r2SCAN+rVV10 with HSE06 band edges predicts that an interstitial As atom (As(i)) in 2H-WSe2 [P6_3/mmc] (at the allowed chemical potentials that minimize its formation energy) (remark: further charges may be stable) has a midgap formation energy of 3.93 eV.